First-principles data

Calculations on Li₁₂Sb₃As in Pm-3m with HSE06 (remark: doubtful: it includes the strain energy of another functional's geometry) yield an energy of mixing ΔE_mix (reference states: Li₃Sb and Li₃As, both in space group Fm-3m) of 9.137 meV/atom.